First-principles data

According to optB86b-vdW on r²SCAN geometries, gold diffusion by exchange with a vacancy in dipalladium silicide (space group P-62m) (Pd-site substitutional–vacancy pair, vacancy also on the Pd site) (remark: not checked against measurements) has an impurity–vacancy binding energy (positive if attractive) of 0.07 eV.